DFT results

According to r²SCAN, MnNiAl2 (P4/mmm) has a modulus of rigidity of 77 GPa and a modulus of elasticity in tension of 188 GPa.
According to r2SCAN+rVV10, NaIn2PSe2 (I-4m2, no. 119) has a modulus of rigidity of 9 GPa and a modulus of elasticity in tension of 24 GPa.
At the r²SCAN level, Ti4VSi3 (I4/mcm) shows a modulus of rigidity of 93 GPa and a modulus of elasticity in tension of 235 GPa.
According to r2SCAN+rVV10, CoHF3 (P2_1/c, no. 14) has a modulus of rigidity of 21 GPa and a modulus of elasticity in tension of 56 GPa.
At the r²SCAN level, LiNbO3-type ZnTiO3 (R3c) shows a modulus of rigidity of 79 GPa and a modulus of elasticity in tension of 208 GPa.
According to r2SCAN+rVV10, Cd4BeTe5 (R3m, no. 160) has a modulus of rigidity of 15 GPa and a modulus of elasticity in tension of 40 GPa.
At the r²SCAN level, TiPd5Si (P4/mmm, no. 123) shows a modulus of rigidity of 76 GPa and a modulus of elasticity in tension of 202 GPa.
At the r²SCAN level, LaNiGa (Pnma) shows a modulus of rigidity of 27 GPa and a modulus of elasticity in tension of 73 GPa.
According to r²SCAN, V2WCr (Fm-3m, no. 225) has a modulus of rigidity of 92 GPa and a modulus of elasticity in tension of 232 GPa.
According to r²SCAN, Co47Ga16Sb (Fmm2, no. 42) has a modulus of rigidity of 85 GPa and a modulus of elasticity in tension of 220 GPa.
According to r²SCAN, Y3Mg2CrS8 (R-3m, no. 166) has a modulus of rigidity of 27 GPa and a modulus of elasticity in tension of 72 GPa.
At the r2SCAN+rVV10 level, KSrTa2O6 (P4/mmm, no. 123) shows a modulus of rigidity of 118 GPa and a modulus of elasticity in tension of 299 GPa.
At the GGA-PBEsol level, AuTi5N4 (P6_3/mmc, no. 194) shows a modulus of rigidity of 119 GPa and a modulus of elasticity in tension of 306 GPa.
At the r2SCAN+rVV10 level, KZnAs (P4/nmm, no. 129) shows a modulus of rigidity of 20 GPa and a modulus of elasticity in tension of 51 GPa.
According to r²SCAN, Ba9Nb10O30 (P-1) has a modulus of rigidity of 104 GPa and a modulus of elasticity in tension of 263 GPa.
At the r²SCAN level, LaPrAl (P6_3/mmc, no. 194) shows a modulus of rigidity of 17 GPa and a modulus of elasticity in tension of 46 GPa.
At the r2SCAN+U level, Ca16InV15O48 (P-1) shows a modulus of rigidity of 100 GPa and a modulus of elasticity in tension of 254 GPa.
According to r2SCAN+rVV10, Ba2MgBr6 (P2_1/c, no. 14) has a modulus of rigidity of 11 GPa and a modulus of elasticity in tension of 29 GPa.
According to r²SCAN, Rh3Ge2Si (P1, no. 1) has a modulus of rigidity of 57 GPa and a modulus of elasticity in tension of 137 GPa.
According to r²SCAN, Sc3Mo2Ge3 (P6_3/mcm, no. 193) has a modulus of rigidity of 84 GPa and a modulus of elasticity in tension of 208 GPa.
According to r2SCAN+rVV10, Ac2OsO6 (P21/c) has a modulus of rigidity of 35 GPa and a modulus of elasticity in tension of 92 GPa.
According to r²SCAN, Ca2Ni6P3 (P-62m) has a modulus of rigidity of 70 GPa and a modulus of elasticity in tension of 179 GPa.
At the r²SCAN level, TiO (P-62m, no. 189) shows a modulus of rigidity of 145 GPa and a modulus of elasticity in tension of 360 GPa.
At the r2SCAN+rVV10 level, SrAg2GeS4 (I222) shows a modulus of rigidity of 20 GPa and a modulus of elasticity in tension of 53 GPa.
According to GGA-PBEsol, SrRu2Sb2 (I4/mmm, no. 139) has a modulus of rigidity of 47 GPa and a modulus of elasticity in tension of 122 GPa.
At the r²SCAN level, Li4IrO4 (I4/m, no. 87) shows a modulus of rigidity of 27 GPa and a modulus of elasticity in tension of 72 GPa.
According to r²SCAN, NaAlTe2 (I-42d) has a modulus of rigidity of 8 GPa and a modulus of elasticity in tension of 21 GPa.
According to r²SCAN, La3CSb (P4/mbm, no. 127) has a modulus of rigidity of 34 GPa and a modulus of elasticity in tension of 87 GPa.
According to r²SCAN, Pt5TlSi (P4/mmm) has a modulus of rigidity of 61 GPa and a modulus of elasticity in tension of 166 GPa.
According to r²SCAN, SrTi2Bi2O (P4/mmm) has a modulus of rigidity of 28 GPa and a modulus of elasticity in tension of 74 GPa.
According to r²SCAN, PdZr7O16 (P1, no. 1) has a modulus of rigidity of 81 GPa and a modulus of elasticity in tension of 205 GPa.
According to GGA-PBEsol, Ti2InN MAX phase has a modulus of rigidity of 92 GPa and a modulus of elasticity in tension of 228 GPa.